Simulation summary

compound, space group, method, isotropic aggregate VS [km s⁻¹], elastic Debye temperature θD [K]
Sn6SiGe3, R3m, PET-OMAD-S (machine-learned potential), 2.004, 216.0
SrCaPt2Al6, Amm2, PET-OMAD-S (machine-learned potential), 2.369, 291.1
Sr2Ag3Au3Ga8, Immm, MACE-MPA-0 (machine-learned potential), 1.310, 158.1
Cs4Pd2Te3Se, Pm, DFT-PBEsol, 1.055, 108.1